Calculated properties

Co₅CuGa₄ (101) [No. 123], thickness t = 11.1 Å; r2SCAN meta-GGA (remark: doubtful); net magnetic moment μ: 0.44 μB/atom